DFT results

Task: estimate the r2SCAN on HSE06 geometries result for a lithium–lithium defect pair (Li_Ga–Li_i) in GaN (charge 0, spin 1/2, about Cs symmetry, nucleus: Ga with 4 N at 1.91 to 1.97 Å and 1 Li at 2.62 Å, 1.97 Å from the atom with the most spin, mean of 2 alike) (remark: the isotropic part lacks core polarization; in a test radical the isotropic part was over 25% off the all-electron value).
Answer: ⁶⁹Ga isotropic hyperfine coupling -89.0 MHz and ⁶⁹Ga anisotropic hyperfine parameter b (A∥ = a + 2b) 1.87 MHz

Q: What does PBEsol on HSE06 geometries give for a zinc–zirconium defect pair (Zn_Ga–Zr_Ga) in monoclinic Ga2O3 (charge +1, spin 1/2, on the Ga site with 4 O at a mean 1.84 Å and the Ga site with 6 O at a mean 2.00 Å, about C1 symmetry, nucleus: Ga with 4 O at 1.83 to 1.88 Å, 3.25 Å from the atom with the most spin) (remark: the isotropic part lacks core polarization)?
A: The ⁶⁹Ga isotropic hyperfine coupling is -29.5 MHz and the ⁶⁹Ga anisotropic hyperfine parameter b (A∥ = a + 2b) is 0.80 MHz.